DFT results

formula	space group	case	method	atomic volume [Å3/atom]
Pb2SeTe	R-3m	-3% biaxial strain in the (0001) plane	HSE06	30.9